CGe2Si2Sn (space group P3m1) by rSCAN (remark: doubtful) => average DOS within approximately ±0.4 eV of the Fermi level 0.093 states/eV per atom